DFT results

| Formula | Symmetry | System | Method | Remark | Result |
|---|---|---|---|---|---|
| elementary step SiBr2I* + * → SiBrI* + Br* on tetragonal WSi2(112) with Si termination | - | - | r²SCAN+rVV10//rev-vdW-DF2 | not checked against measurements | ΔE_rxn (species adsorbed separately) -0.60 eV |
| densified amorphous SiO2 network | - | one He atom, bottleneck geometry for a single cell: centre to nearest atom of the empty glass 1.96 Å, ring composition 8 Si and 8 O, shortest guest–glass separation He···O 2.23 Å | PBE0-D3(BJ) on r²SCAN+rVV10 geometries | not checked against measurements; the glass is a bond-switching model | overall permeation barrier along the optimal minimum-energy path (MEP) through the glass, referenced to the isolated gas species 0.31 eV; diffusion energy barrier ΔE_diff (top of the easiest pathway through the glass, with the lowest-energy site as zero) 0.36 eV |
| gas-phase reaction Al(CH3CH(CH3)O)(CH3)2 + HOSiH2OSiH2OH → Al(OSiH2OSiH2OH)(CH3)2 + CH3CH(CH3)OH | - | path: proton relay through the neighboring OH; second reactant: a molecular model of a pair of neighbouring silanols; surface modeled: silica | transition-state theory with Eckart tunneling on ωB97M-V//ωB97X-D3(BJ) | not checked against measurements; in ωB97M-V at 300 °C it's limited by collisions, so only an upper bound; the direct proton transfer may be lower; overstated, as the saddle lies below the reactants | log₁₀ of the rate coefficient in cm³ molecule⁻¹ s⁻¹ at 100 °C in the high-pressure limit -9.5; log₁₀ of the rate coefficient in cm³ molecule⁻¹ s⁻¹ at 200 °C in the high-pressure limit -9.5; log₁₀ of the rate coefficient in cm³ molecule⁻¹ s⁻¹ at 300 °C in the high-pressure limit -9.6; log₁₀ of the rate coefficient in cm³ molecule⁻¹ s⁻¹ at 400 °C in the high-pressure limit -10.5 |
| diamond (C) | - | Ag interstitial defect (Ag_{i}), μi = μi(pure element) for every species | hybrid DFT (HSE06) | a lower state may be missing; not converged with the cell's size; not checked against measurements | defect formation enthalpy with the Fermi energy at midgap 25.04 eV; defect charge state q (EF at midgap) 0.00 e; formation energy at the VBM for charge state +1 22.87 eV; formation energy at the VBM for charge state 0 25.04 eV; formation energy at the VBM for charge state -1 28.61 eV |
| gas-phase reaction CrO2(OH)2 → CrO2(OH) + OH | - | - | PBE0-D3(BJ) | - | Cr-O bond length to the leaving ligand in the reactant 1.742 Å; sum of Wiberg-Mayer bond orders to the leaving ligand 0.88; inverse compliance constant of the breaking bond 432 N/m; sum of Bader atomic charges over the leaving ligand in the reactant -0.44 e; vertical electronic dissociation energy (unrelaxed fragments) 359 kJ mol⁻¹ |
| wurtzite GaN | - | (0001) film at +1% biaxial strain, single domain | DFT-LDA | not checked against measurements | stiffness tensor element c11 349 GPa; stiffness tensor element c12 122 GPa; stiffness tensor element c13 96 GPa; stiffness tensor element c33 387 GPa; stiffness tensor element c44 98 GPa |
| zinc-blende CdS | - | B atom occupying a S lattice site (B_{S}) | DD-RSH-CAM | - | transition level ε(+3/+1) measured from the VBM 1.85 eV; transition level ε(+3/+1) measured down from the CBM 0.83 eV; transition level ε(+1/-1) measured from the VBM 2.27 eV; transition level ε(+1/-1) measured down from the CBM 0.41 eV |
| ZnGaInO4 | P2/m, no. 10 | Au atom occupying a Ga lattice site (Au_{Ga}), cation-ordered structure, total magnetic moment 1 μB for q = +1 and 0 μB for q = 0 | DFT (r2SCAN) | from an extrapolated curve; such barriers missed their lab check, and real ones can be far lower | Marcus barrier height for electron trapping at the defect with charge +1 0.58 eV; hole capture barrier from Marcus theory (initial charge state 0) 0.14 eV |